Simulation summary

| Formula | Case | Method | Remark | Change in s-orbital occupation in the atomic sphere relative to the same atom in the defect-free structure |
|---|---|---|---|---|
| amorphous Ga-Zn oxide (Ga:Zn = 2:1) | Ga atom (with a share of the trapped electrons; neighbours O at 1.87, 1.95 and 2.01 Å; nearest metal Zn at 2.49 Å; 1.68 Å from the defect) at an O vacancy (charge 0; the missing O was bonded to 2 Ga and 1 Zn; nearest metals Zn at 1.6 Å, Ga at 1.7 Å, Ga at 2.4 Å, Ga at 3.1 Å and Ga at 3.2 Å) | r²SCAN | a learned potential made the glass | 0.13 |
| non-crystalline Ga-Zn oxide of metal composition Ga:Zn = 5:1 | Ga atom (with a share of the trapped electrons; neighbours O at 1.90, 1.95 and 1.96 Å; nearest metal Ga at 2.57 Å; 1.74 Å from the defect) at an O vacancy holding one H (charge -1; as H on metal; the missing O was bonded to 3 Ga; nearest metals Ga at 1.6 Å, Ga at 1.7 Å, Ga at 2.2 Å, Ga at 3.2 Å and Ga at 3.3 Å) | r²SCAN | a learned potential made the glass; metals trap two of the electrons | 0.12 |
| amorphous In-Ga-Zn oxide (In:Ga:Zn = 2:1:3) | Zn atom (with a share of the trapped electrons; neighbours O at 2.01, 2.01 and 2.12 Å; nearest metal Zn at 2.42 Å; 4.44 Å from the defect) at interstitial H (charge -1; as a hydroxyl; nearest metals Zn at 2.5 Å, Ga at 2.7 Å, Zn at 2.7 Å, In at 2.9 Å and In at 2.9 Å) | r²SCAN | a learned potential made the glass; it may ionize in a larger cell; metals trap two of the electrons, and in HSE06 such forms are almost never as stable as charge +1; includes a lasting rearrangement of the glass | 0.15 |
| non-crystalline Ga-Zn oxide of metal composition Ga:Zn = 1:5 | Zn atom (with a share of the trapped electrons; neighbours O at 1.99, 2.05 and 2.10 Å; nearest metal Zn at 2.61 Å; 1.9 Å from the defect) at an O vacancy holding one H (charge -1; as H on metal; the missing O was bonded to 4 Zn; nearest metals Zn at 1.9 Å, Zn at 2.0 Å, Zn at 2.1 Å, Zn at 2.2 Å and Zn at 3.4 Å) | r²SCAN | a learned potential made the glass; it may ionize in a larger cell; metals trap two of the electrons, and in HSE06 such forms are almost never as stable as charge +1 | 0.05 |
| non-crystalline In-Ga oxide of metal composition In:Ga = 1:5 | Ga atom (with a share of the trapped electrons; neighbours O at 1.86, 1.95 and 1.97 Å; nearest metal In at 2.62 Å; 1.04 Å from the defect) at an O vacancy (charge 0; the missing O was bonded to 2 In and 2 Ga; nearest metals Ga at 1.0 Å, Ga at 2.2 Å, In at 2.2 Å, In at 2.8 Å and Ga at 3.2 Å) | r²SCAN | a learned potential made the glass | 0.16 |
| non-crystalline Ga-Zn oxide of metal composition Ga:Zn = 1:2 | Zn atom (with a share of the trapped electrons; neighbours O at 1.92, 2.03 and 2.25 Å; nearest metal Ga at 2.37 Å; 2.36 Å from the defect) at interstitial H (charge -1; as a hydroxyl; nearest metals Zn at 2.3 Å, Zn at 2.4 Å, Zn at 2.4 Å, Zn at 2.7 Å and Ga at 2.9 Å) | r²SCAN | a learned potential made the glass; it may ionize in a larger cell; metals trap two of the electrons, and in HSE06 such forms are almost never as stable as charge +1; includes a lasting rearrangement of the glass | 0.05 |
| InGaZnO4 quenched into the amorphous state at 270 K ps⁻¹ | Zn atom (with a share of the trapped electrons; neighbours O at 2.01, 2.02 and 2.26 Å; nearest metal Zn at 2.84 Å; 1.58 Å from the defect) at an O vacancy with one H 2.3 Å away (charge -1; as H on metal; the missing O was bonded to 2 In and 2 Zn; the metals nearest to the vacant site are Zn at 1.6 Å, In at 1.8 Å, Zn at 1.9 Å, In at 2.3 Å and Ga at 3.4 Å) | r²SCAN | a learned potential made the glass; it may ionize in a larger cell; metals trap two of the electrons, and in HSE06 such forms are almost never as stable as charge +1 | 0.05 |
| non-crystalline In-Zn oxide of metal composition In:Zn = 2:1 | In atom (with a share of the trapped electrons; neighbours O at 2.07, 2.14 and 2.22 Å; nearest metal Zn at 2.58 Å; 1.84 Å from the defect) at an O vacancy (charge 0; the missing O was bonded to 3 In and 1 Zn; nearest metals Zn at 1.8 Å, In at 1.8 Å, In at 2.5 Å, In at 2.7 Å and Zn at 3.8 Å) | r²SCAN | a learned potential made the glass | 0.15 |